DFT-r2SCAN run on AgAuCdSiS4 (I-4) (remark: doubtful: the cell and its end members may not have kept one structure) finished: energy of mixing from Ag2CdSiS4 and Au2CdSiS4 in the I-42m structure = -0.524 meV/atom